DFT results

ωB97M-V//r2SCAN+rVV10 run on pyrrole adsorbed on α-cristobalite SiO2(101) with 4.9 single silanols per nm², associative (non-dissociative) adsorption at 0.61 nm⁻² (remark: the same calculation in r2SCAN+rVV10 missed its lab check) finished: adsorption energy (negative if bound) = -0.75 eV
r2SCAN+rVV10 run on EtSH adsorbed on Si0.5Ge0.5(100)-(2×1), with one H on each dimer atom, associative (non-dissociative) adsorption at 0.82 nm⁻² (remark: not checked against measurements; one random arrangement of the alloy) finished: adsorption energy (negative if bound) = -0.28 eV
binary-encounter-Bethe (BEB) theory on Hartree-Fock orbitals with an ωB97M-V threshold run on gaseous NMe3, name: trimethylamine finished: peak total electron-impact ionization cross section = 10.8 Å²
rev-vdW-DF2//r2SCAN+rVV10 run on fivefold-coordinated site on the α-AlF3 (01-12) surface, ligand transfer F* + SiCl2(CH3)2 → Cl* + SiFCl(CH3)2, which hands Cl to a top Al atom (originally bonded to 5 F), 1.92 nm² surface cell (remark: not checked against measurements) finished: adsorption energy before reaction (negative if bound) = -0.84 eV, reaction energy (from the separated reactants to the adsorbed products, before desorption) = -0.87 eV
r²SCAN run on V_O containing one H in amorphous In_1Ga_3Zn_2O_x, charge +1, H coordinated by Ga at 1.71 Å and In at 2.00 Å, nearest-neighbour O of H at 2.52 Å (remark: a learned potential made the glass; this method's wavenumbers just missed their lab check) finished: highest harmonic wavenumber of H = 1441 cm-1, Bader charge of H = -0.48 e
HSE run on 3C-SiC (F-43m), point defect Ir_Si, ground-state structure at each charge state q (remark: not checked against measurements) finished: transition level above the valence band top at a hydrostatic volume change of -1.5% (+1/0) = 1.869 eV, transition level above the valence band top at a hydrostatic volume change of +1.5% (+1/0) = 1.846 eV, transition level above the valence band top at -2% biaxial strain in the (001) plane in the most favourable orientation (+1/0) = 1.675 eV, transition level above the valence band top at +2% biaxial strain in the (001) plane in the most favourable orientation (+1/0) = 1.630 eV, transition level above the valence band top at -1% strain under uniaxial stress along [110] in the most favourable orientation (+1/0) = 1.763 eV, transition level above the valence band top at +1% strain under uniaxial stress along [110] in the most favourable orientation (+1/0) = 1.787 eV
r2SCAN-D4/SMD//B3LYP-D4 run on the aqueous cleavage of the Si-Si bond of SiH3-SiH3 (a cluster model of silicon) by two HF, 3 further explicit waters, etchant at 1 mol/L, its parts already together, direct path with no adduct (remark: this method missed its lab check) finished: Gibbs energy barrier at 25 °C (largest rise from the reactants or any minimum reached first) = 115.0 kJ/mol, log10 of the Eyring rate per bond in s⁻¹ (25 °C, 1 mol/L of preassociated etchant) = -7.4
r²SCAN run on low-density a-InGaZnO4 (ρ = 5.24 g/cm³), Ga atom (bonded to 4 O; 2.57 Å from the defect) at interstitial H (charge -1; as a hydroxyl; nearest metals Ga at 2.6 Å, In at 2.7 Å, In at 2.7 Å, In at 2.9 Å and Zn at 3.0 Å) (remark: not checked against measurements; a learned potential made the glass; metals trap two of the electrons, and in HSE06 such forms are almost never as stable as charge +1; includes a lasting rearrangement of the glass; without the cell's charged background, about 0.2 eV higher per unit of positive charge; with the core hole its sign may differ) finished: initial-state Ga 1s binding-energy shift (relative to its element's mean in the defect-free film) = 0.03 eV, initial-state Ga 1s binding-energy shift (relative to the same atom without the defect) = 0.04 eV
optB88-vdW//r2SCAN+rVV10 run on Si(100)-(2×1), with one H on each dimer atom, reaction Si-H* + TiI4 → Si-TiI3* + HI, 1.18 nm² cell (remark: not checked against measurements) finished: reaction energy (from the separated reactants to the adsorbed products) = 0.59 eV, reaction energy (from the separated reactants to the separated products) = 0.93 eV, desorption energy of the gaseous product = 0.34 eV
PBEsol (partly with r2SCAN force constants) + T-matrix and Boltzmann transport run on GaP, point defect B_P, -2 charge state, 1 × 10²⁰ defects per cm³, excluding phonon scattering by free carriers (remark: the same calculation in r2SCAN missed its lab check on dopants that give free carriers; the defect's scattering is probably a little low) finished: mean phonon-defect scattering rate (0.5 THz) = 0.0019 ns⁻¹, mean phonon-defect scattering rate (1 THz) = 0.039 ns⁻¹, mean phonon-defect scattering rate (1.5 THz) = 0.20 ns⁻¹, mean phonon-defect scattering rate (2 THz) = 1.9 ns⁻¹, mean phonon-defect scattering rate (3 THz) = 42 ns⁻¹
CCSD(T)//ωB97X-D3(BJ) run on reaction AsH(CH=CH2)(g) + e⁻ → AsH(g) + C2H3⁻(g) (remark: not checked against measurements) finished: thermochemical threshold energy at 0 K = 2.27 eV
PBE0-D3(BJ) run on the gas-phase reaction [AlMe2Cl]2 → 2 AlMe2Cl finished: dissociation enthalpy at 298 K = 132.5 kJ/mol, reaction entropy at 298 K and 1 bar = 191 J/(mol K)
optB88-vdW//rev-vdW-DF2 run on reaction acac* → CH3C(O)CHC(CH2)O* + H* on Sc/Si-terminated ScSi(010) (axes c < a < b), acac: acetylacetonate (remark: not checked against measurements; the program warned about an electronic state) finished: reaction energy (each species adsorbed separately) = -0.56 eV
HSE run on K adsorbed on free-standing single-layer InSe (remark: such sites, shapes and spins missed their lab check) finished: net spin moment (charge +1) = 0.0 μB, distance from the K atom to its nearest neighbour, Se (charge +1) = 3.36 Å, height of the K atom above the sheet's outer atomic plane (charge +1) = 2.41 Å, Bader charge of the K atom (charge +1) = 0.90 e, net spin moment (charge -1) = 0.0 μB, distance from the K atom to its nearest neighbour, Se (charge -1) = 3.17 Å
HSE06 (relaxed in HSE06) run on fluorine interstitial defect in amorphous In-Ga-Zn oxide of metal composition In:Ga:Zn = 1:1:4, at a site where it rests at charge -1 as a fluoride ion, with F bonded to Zn at 2.04 Å, Zn at 2.26 Å, Zn at 2.43 Å, In at 2.50 Å, Fermi level at the conduction band minimum, against ½F2 (remark: a learned potential made the glass; not checked against measurements; one site in one model) finished: formation energy (charge -1) = -3.34 eV
r2SCAN with semicore states run on In-Ga-Zn oxide (amorphous, 2:2:1 metal atomic ratio), O atom (bonded to 2 In, 1 Ga and 1 Zn at 1.88 to 2.36 Å), pristine, quenched model 5 (remark: such values missed their lab check; a learned potential made the glass; the sign means little, as η is near 1) finished: quadrupole coupling C_Q of ¹⁷O = -2.22 MHz